Computed values

Q: What does HSE06 give for Pb4CdS3Se2 (I4mm)?
A: The calculated lowest direct band-gap energy E_dir is 1.070 eV and the hole eff. mass (directional harmonic avg.) is 0.233 mₑ.

Q: What does r2SCAN+SOC give for LaTlSSe (No. 160)?
A: The average volume per atom is 30.8 A^3/atom.

Q: What does r²SCAN give for TlSbF4 (No. 5) (-2% (001) biaxial strain)?
A: The lowest optical-branch frequency at the BZ center (negative for an imaginary mode) is 44.14 1/cm.

Q: What does HSEsol+SOC give for La2Si2Te (No. 166) (in the unit cell of La2Ge2Te)?
A: The calculated E_gap is 0.00 eV.

Task: estimate the r2SCAN+SOC result for the cesium silver fluoride Cs2AgF3 (No. 71).
Answer: calculated E_gap 2.74 eV

Task: estimate the MACE-MPA-0 (machine-learned potential) result for the Mg-Cu-Al compound MgCu2Al3 (No. 123) (remark: doubtful: it relaxed to a cell whose proportions differ from the given one's by over 8%).
Answer: bulk modulus B_0 81 GPa

Q: What does revPBE0 give for the strontium palladium hydride SrPdH6 (No. 166) (-2.25% [0001] uniaxial strain, lateral dimensions fixed)?
A: The calculated lowest direct band-gap energy E_dir is 4.162 eV.

Task: estimate the GGA-PBEsol result for Ca4TaSbN6 (C2).
Answer: average volume per atom 15.5 A^3/atom